Calculated properties

| crystal | symmetry | case | functional | result |
|---|---|---|---|---|
| ScRhGe (scandium rhodium germanide) | P-62m | in the ScCuGe lattice | DFT-HSE06 | density of states within about 0.2 eV of the Fermi energy 0.272 states/eV per atom |
| HfRhPt intermetallic | P63/mmc | - | OFR2 | E_form -0.95 eV per atom |
| Ir4PdPt3 intermetallic | I4/mmm | - | PBEsol+SOC | density of states within about 0.2 eV of the Fermi energy 1.332 states/eV per atom |
| InGaAl2Sb2As2 | Cm | +2.4% uniaxial strain along [010] | DFT-HSE06 | computed Eg (direct) 0.955 eV; strain energy 4.220 meV per atom; applied uniaxial stress (σ > 0 for tension) 2.046 GPa |
| LiTlI2 (lithium thallium iodide) | Cmcm | - | WC | hole conductivity effective mass (directional harmonic mean) 0.524 mₑ |
| B7P2Bi3Sb2 | R3m | under an applied pressure of 5 GPa | SevenNet-l3i5 (machine-learned potential) | lowest zone-centre optic mode frequency (negative when imaginary) 36.95 cm⁻¹ |
| V2PtS2Se4 | P3m1 | - | rVV10 | density of states within about 0.2 eV of the Fermi energy 0.490 states/eV per atom; spin polarization around the Fermi energy 78.67 %; VRH shear modulus G 20.73 GPa; Young's modulus E in the Hill approximation 53.95 GPa; C11 108.2 GPa; C12 47.06 GPa |
| PbZnS2 | R-3m | - | DFT (LDA) | lowest zone-centre optic mode frequency (negative when imaginary) -37.69 cm⁻¹ |
| SnGeSi | P3m1 | (0001) in-plane biaxial strain of -1% | DFT-HSE06 | lowest zone-centre optic mode frequency (negative when imaginary) 48.66 cm⁻¹ |
| LiAlSe2 (lithium aluminum selenide) | I-42d | - | DFT (LDA) | V/N 22.2 Å3/atom |
| In6P2As3Sb | Pmm2 | - | DFT-PBEsol | V/N 28.2 Å3/atom |
| AuCu2Zn intermetallic | P4/mmm | - | DFT-r2SCAN | e-ph resistivity at room temperature (I ∥ ab) 4.489 μΩ·cm; ρc (phonon-limited, 300 K) 5.481 μΩ·cm; electron-phonon coupling parameter 0.287; mean free path le of conduction electrons at room temperature 17.75 nm |